| formula | space group | case | theory | γ_surf [J/m^2] |
|---|---|---|---|---|
| (001)-oriented CuFe2O2F4 surface | P42/mnm | - | r²SCAN+rVV10 | 0.99 |
| TaFe6P4 | P-6m2 | (10-10) surface | r2SCAN meta-GGA | 1.89 |